With GGA-PBEsol, we obtain for L12 LaPd₃ a ⟨v_F⟩ of 7.358 10⁵ m/s.
With GGA-PBEsol, we obtain for Mg₂PdZn (No. 123) (remark: doubtful) a ⟨v_F⟩ of 9.388 10⁵ m/s.
Calculations on NiCu3 (Pmmm) with GGA-PBEsol yield a ⟨v_F⟩ of 5.056 10⁵ m/s.
Calculations on Ru₂GeSi (No. 123) with WC (remark: doubtful) yield a ⟨v_F⟩ of 7.826 10⁵ m/s.
Experimentally, EuTe (Fm-3m) has an ordered moment of 6.94 μB (NaCl type, for Eu, extrapolated to 0 K). Calculations on EuTe (Fm-3m) with GGA-PBEsol yield a ⟨v_F⟩ of 1.567 10⁵ m/s and a largest single-site spin moment (m_max) of 6.598 μ_B.
With PBE+D3(BJ), we obtain for CdSe (cadmium(II) selenide) (No. 225) a ⟨v_F⟩ of 4.265 10⁵ m/s.
Calculations on La₃Mg (No. 221) with optB88-vdW (remark: doubtful) yield a ⟨v_F⟩ of 3.309 10⁵ m/s.
With revPBE, we obtain for In (indium metal) (No. 194) (remark: doubtful) a ⟨v_F⟩ of 9.683 10⁵ m/s.
With optB88-vdW, we obtain for L12 Pt3Zn (Pm-3m) (remark: doubtful) a ⟨v_F⟩ of 4.073 10⁵ m/s.
With r²SCAN, we obtain for NaYAgIn (No. 99) (remark: doubtful) a ⟨v_F⟩ of 4.040 10⁵ m/s.
Calculations on hcp Re (P63/mmc) with r2SCAN+SOC (remark: doubtful) yield a ⟨v_F⟩ of 4.721 10⁵ m/s.
Calculations on TaNbRu2 (P4/mmm) with GGA-PBE (remark: doubtful) yield a ⟨v_F⟩ of 3.855 10⁵ m/s.
Calculations on Zr₂Au (No. 139) with r2SCAN+rVV10 yield a ⟨v_F⟩ of 4.512 10⁵ m/s.
With GGA-PBE, we obtain for TiCd (No. 129) (remark: doubtful) a ⟨v_F⟩ of 3.728 10⁵ m/s.
Calculations on PdNiAg2 (Pmmm) with GGA-PBE yield a ⟨v_F⟩ of 3.120 10⁵ m/s, a Voigt–Reuss–Hill shear modulus of 37.45 GPa, a VRH Young's modulus of 102.2 GPa, a largest single-site spin moment (m_max) of 0.419 μ_B, a VRH Poisson's ratio of 0.365 and a polycrystalline longitudinal sound velocity of 4.145 km/s.
With PW91, we obtain for Cu3Au-type Cu₃Pt (remark: doubtful) a ⟨v_F⟩ of 5.910 10⁵ m/s.
Calculations on beta1-trinickel silicide with RPBE yield a ⟨v_F⟩ of 1.656 10⁵ m/s.
With GGA-PBE, we obtain for MnFeSe₂ (No. 164) a ⟨v_F⟩ of 2.739 10⁵ m/s and a largest single-site spin moment (m_max) of 3.824 μ_B.
With PBE+D3(BJ), we obtain for HfSTe (No. 156) a ⟨v_F⟩ of 3.877 10⁵ m/s.
Calculations on Janus PtSSe (P3m1) with PBE+D3(BJ) yield a ⟨v_F⟩ of 4.122 10⁵ m/s.
Calculations on PdPt3 (Pm-3m) with GGA-PBE (remark: doubtful) yield a ⟨v_F⟩ of 2.767 10⁵ m/s.
With WC, we obtain for Ti2SiGe (C2/m) (remark: doubtful) a ⟨v_F⟩ of 3.407 10⁵ m/s.
Calculations on ScTaRuFe (No. 99) with RPBE (remark: doubtful) yield a ⟨v_F⟩ of 3.341 10⁵ m/s.
With LDA, we obtain for NiCu (No. 221) a ⟨v_F⟩ of 2.135 10⁵ m/s and a largest single-site spin moment (m_max) of 0.174 μ_B.
Calculations on ZrSi (zirconium monosilicide) (No. 194) with GGA-PBE yield a ⟨v_F⟩ of 4.049 10⁵ m/s.
Calculations on NiCu2 (Immm) with r²SCAN yield a ⟨v_F⟩ of 5.128 10⁵ m/s.
With WC, we obtain for RhAl3 (Pm-3m) (remark: doubtful) a ⟨v_F⟩ of 5.923 10⁵ m/s.
With LDA, we obtain for AgInSe₂ (AISe) (No. 156) (remark: doubtful) a ⟨v_F⟩ of 2.501 10⁵ m/s.
Calculations on TaSi (No. 194) with r²SCAN (remark: doubtful) yield a ⟨v_F⟩ of 4.154 10⁵ m/s.
With GGA-PBE, we obtain for BaSi (Cmcm) (remark: doubtful) a ⟨v_F⟩ of 2.896 10⁵ m/s.
Calculations on Ru₃Sb (No. 221) with GGA-PBE (remark: doubtful) yield a ⟨v_F⟩ of 2.331 10⁵ m/s.
With GGA-PBE, we obtain for Au3Li (Pm-3m) a ⟨v_F⟩ of 9.643 10⁵ m/s.